Simulation summary

* Ta₂NbC₃ [P6̄], at the lattice parameters of Ta₂NbN₃: PBEsol mean nearest-neighbour (NN) spacing 2.117 angstrom, average C-site bond length (5 nearest neighbors) 2.133 angstrom
* Ti2GaAl [Cmmm], +1.5% uniaxial strain along [010], other dimensions held: PBE mean nearest-neighbour (NN) spacing 2.815 angstrom, minimum first-shell distance around Al 2.815 angstrom, longest Al–X distance (X = first-shell neighbor) 2.856 angstrom
* SnMoSe4 [P3m1], on the lattice of SnMoS4: rev-vdW-DF2 mean nearest-neighbour (NN) spacing 2.600 angstrom, average Se-site bond length (3 nearest neighbors) 2.602 angstrom
* DyPt₂Si₂ [P4/nmm], at the lattice parameters of LaPt₂Si₂: PBEsol mean nearest-neighbour (NN) spacing 2.599 angstrom, average Dy-site bond length (18 nearest neighbors) 3.303 angstrom
* ZrVSe₂Te₂ [Pm], strained +6.75% in shear between [010] and [001]: PBE+D3(BJ) mean nearest-neighbour (NN) spacing 2.609 angstrom, minimum first-shell distance around Zr 2.615 angstrom, longest Zr–X distance (X = first-shell neighbor) 2.935 angstrom
* CoAuSn₈ [C222], uniaxial strain ∥ [100]: -3%, transverse dimensions constant: PBEsol mean nearest-neighbour (NN) spacing 2.666 angstrom, minimum first-shell distance around Sn 2.632 angstrom, longest Sn–X distance (X = first-shell neighbor) 3.209 angstrom
* Bi₅SbSe₄Te₅ [Cm], +2.4% (001) biaxial strain, out-of-plane dimension fixed: PBE+D3(BJ) mean nearest-neighbour (NN) spacing 2.985 angstrom, minimum first-shell distance around Sb 2.999 angstrom, longest Sb–X distance (X = first-shell neighbor) 3.209 angstrom
* BaO₆BrCl [Cc], +2.4% (010) biaxial strain, out-of-plane dimension fixed: PBEsol mean nearest-neighbour (NN) spacing 1.720 angstrom, minimum first-shell distance around Ba 2.772 angstrom, longest Ba–X distance (X = first-shell neighbor) 3.035 angstrom
* PbZnSSe [R3m], on the lattice of CdZnSSe: PBEsol mean nearest-neighbour (NN) spacing 2.375 angstrom, average Pb-site bond length (4 nearest neighbors) 2.697 angstrom
* gamma-TiAl [P4/mmm], +2.4% biaxial strain in the (100) plane, other dimensions held: PBEsol mean nearest-neighbour (NN) spacing 2.793 angstrom, minimum first-shell distance around Ti 2.793 angstrom, longest Ti–X distance (X = first-shell neighbor) 2.877 angstrom
* rhombohedral barium titanate [R3m], +1.6% (0001) biaxial strain, out-of-plane dimension fixed: PBE mean nearest-neighbour (NN) spacing 2.051 angstrom, minimum first-shell distance around Ti 1.863 angstrom, longest Ti–X distance (X = first-shell neighbor) 1.863 angstrom
* CsBaBr₃ [Pnma], at the lattice parameters of CsSrBr₃: PBE mean nearest-neighbour (NN) spacing 3.223 angstrom, average Ba-site bond length (6 nearest neighbors) 3.157 angstrom
* La₄PO₄Cl [C2/m], at the lattice parameters of Y₄PO₄Cl: PBE mean nearest-neighbour (NN) spacing 2.400 angstrom, average La-site bond length (4 nearest neighbors) 2.321 angstrom
* AlPN₂ [Amm2], at the lattice parameters of AlBN₂: PBE+D3(BJ) mean nearest-neighbour (NN) spacing 1.602 angstrom, average P-site bond length (3 nearest neighbors) 1.592 angstrom
* Zr₅S₉Se [P3m1], at the lattice parameters of Sn₅S₉Se: PBE+D3(BJ) mean nearest-neighbour (NN) spacing 2.575 angstrom, average Zr-site bond length (6 nearest neighbors) 2.580 angstrom
* hcp iron, uniaxial strain ∥ [112̄0]: +3%, transverse dimensions constant: PBE (remark: doubtful) mean nearest-neighbour (NN) spacing 2.413 angstrom, minimum first-shell distance around Fe 2.413 angstrom, longest Fe–X distance (X = first-shell neighbor) 2.532 angstrom